{"formula": "dehydrated amorphous SiO2 surface exposing strained silicon atoms and bearing 1.4 free OH groups per square nanometer", "case": "O atom (bonded to Ru, and to Si of the surface) of intact adsorbed RuO4, coverage 0.69 per nm²", "xc": "r²SCAN on r²SCAN+rVV10 geometries", "remark": "one small patch, and a learned potential made the glass; the surface is metastable, as it has a lower form; less sure, as electrons probably drifted into a level that the hole pulls down", "Bader atomic charge q(O) in the core-hole final state, hole charge counted [e]": -0.66, "change in adsorbate Bader electron population from the ground state to the core-hole state (overestimates electron transfer)": 0.42}